| formula | functional | remark | dissociation energy at 0 K [eV] |
|---|---|---|---|
| the gas-phase dissociation GaMe2F⁻ → GaMeF⁻ + CH3 | ωB97M-V//ωB97X-D3(BJ) | not checked against measurements | 1.71 |